{"compound": "w-AlN with Ca at 18.8% of the metal sites and charge-balancing vacancies at 6.25% of the N sites", "system": "zero stress, one Al39Ca9N45 special quasirandom structure (SQS)", "method": "r2SCAN", "static dielectric tensor component ε_11 = ε_22 at constant strain (3 ∥ c)": 9.36, "static relative permittivity ε_r along c at constant strain": 14.23}
{"compound": "yttrium-doped wurtzite Al0.75Sc0.25N (4.17% of cation sites)", "system": "zero stress, one Al34Sc12Y2N48 special quasirandom structure (SQS)", "method": "HSE06", "static dielectric tensor component ε_11 = ε_22 at constant strain (3 ∥ c)": 9.21, "static relative permittivity ε_r along c at constant strain": 12.37}
{"compound": "calcium-doped wurtzite ZnO (8.33% of cation sites)", "system": "(0001) epitaxial film, +2% biaxial strain, alloy modeled by one Zn44Ca4O48 SQS", "method": "r2SCAN+rVV10", "remark": "not checked against measurements", "static dielectric tensor component ε_11 = ε_22 at constant strain (3 ∥ c)": 8.92, "static relative permittivity ε_r along c at constant strain": 10.44}
{"compound": "wurtzite-type GaN with calcium substituted on 16.7% and silicon on 16.7% of the cation sites", "system": "zero stress, one Ga32Ca8Si8N48 special quasirandom structure (SQS)", "method": "LDA", "remark": "not checked against measurements", "static dielectric tensor component ε_11 = ε_22 at constant strain (3 ∥ c)": 10.90, "static relative permittivity ε_r along c at constant strain": 12.01}
{"compound": "lutetium-doped wurtzite GaN (50% of cation sites)", "system": "zero stress, one Ga24Lu24N48 special quasirandom structure (SQS)", "method": "r2SCAN", "remark": "not checked against measurements", "static dielectric tensor component ε_11 = ε_22 at constant strain (3 ∥ c)": 10.91, "static relative permittivity ε_r along c at constant strain": 14.39}
{"compound": "wurtzite AlN with Li on 4.17% of the cation sites and V on 4.17% of the cation sites", "system": "stress-free, one quasi-random Al44Li2V2N48 cell", "method": "LDA", "static dielectric tensor component ε_11 = ε_22 at constant strain (3 ∥ c)": 8.99, "static relative permittivity ε_r along c at constant strain": 11.16}
{"compound": "yttrium-doped wurtzite AlN (33.3% of cation sites)", "system": "(0001) epitaxial film, +3% biaxial strain, alloy modeled by one Al32Y16N48 SQS", "method": "LDA", "remark": "not checked against measurements", "static dielectric tensor component ε_11 = ε_22 at constant strain (3 ∥ c)": 11.36, "static relative permittivity ε_r along c at constant strain": 15.77}
{"compound": "magnesium-doped wurtzite ZnO (58.3% of cation sites)", "system": "zero stress, one Mg28Zn20O48 special quasirandom structure (SQS)", "method": "r2SCAN+rVV10", "remark": "not checked against measurements", "static dielectric tensor component ε_11 = ε_22 at constant strain (3 ∥ c)": 6.42, "static relative permittivity ε_r along c at constant strain": 7.54}